Simulation summary

r2SCAN predicts that Mg15Al2N2 in P3m1 has a net magnetization of 0.0 μB/atom. r2SCAN predicts that Tl2In4Ga4Te19 in P-4 has a net magnetization of 0.0 μB/atom. HSE06 predicts that Sn3WO6 in P-1 has a net magnetization of 0.0 μB/atom. r2SCAN predicts that KNa4Ca4(AsO4)4F in P1 has a net magnetization of 0.0 μB/atom. HSE06 predicts that CsLu(SeO3)Br2 in P21/c has a net magnetization of 0.0 μB/atom. PBEsol gives MgTi4N5 in I4/m a net magnetization of 0.0 μB/atom. r2SCAN gives Y4SbTe3 in P-3m1 a net magnetization of 0.0 μB/atom. r²SCAN+rVV10 predicts that hexagonal dilithium peroxide has a net magnetization of 0.0 μB/atom. r2SCAN gives LiHfCdB3 in P-3m1 a net magnetization of 0.0 μB/atom. r2SCAN predicts that Ta in P6/mmm (remark: the magnetic order is undecided) has a net magnetization of 0.0 μB/atom. r2SCAN predicts that AlCr2Nb3O12 in P2/c has a net magnetization of 0.0 μB/atom. r2SCAN gives Mg2HgSe3 in P3m1 a net magnetization of 0.0 μB/atom. r2SCAN predicts that La2(SO4)(SeO3)2 in C2/c has a net magnetization of 0.0 μB/atom. r2SCAN gives RuTeSe in Pmn21 a net magnetization of 0.0 μB/atom. r²SCAN+rVV10 gives Tl2SeS in P4/mbm a net magnetization of 0.0 μB/atom. HSE06 gives K2CaSiS4 in Pc a net magnetization of 0.0 μB/atom.